Formula  Symmetry  Theory  Bulk modulus K [GPa]
trigonal Al₂CGa  P3m1  r²SCAN  84